Calculated properties

With r²SCAN+rVV10, we obtain for a free-standing ZrO2 slab (parent phase: monoclinic P21/c, orientation: (110), cation layers: 8) (surface cell: 2 × 1, adsorbates: none) (remark: not checked against measurements; the k-mesh can miss a band edge) an electron affinity (from the bulk band edge, mean of both faces) of 1.94 eV. With one-shot HSE06 on r²SCAN+rVV10 orbitals and geometries, we obtain for a freestanding (111)-oriented Hf0.5Zr0.5O2 thin film 2 cation layers thick, cut from the ferroelectric orthorhombic Pca2_1 phase (Ps along c, interleaved Hf and Zr atomic layers, double-sided H2O adsorption, 4 per side per 45 Å² cell) (remark: not checked against measurements; some molecules are loosely bound and turn easily; sensitive to the arrangement of H; the k-mesh can miss a band edge) an electron affinity (from the bulk band edge, polarization's positive face) of 0.69 eV and an electron affinity (from the bulk band edge, polarization's negative face) of 1.00 eV. With r²SCAN+rVV10, we obtain for a free-standing HfO2 slab (parent phase: monoclinic P21/c, orientation: (001), cation layers: 7) (no adsorbates) (remark: not checked against measurements; the k-mesh can miss a band edge) an electron affinity (from the bulk band edge, mean of both faces) of 3.21 eV.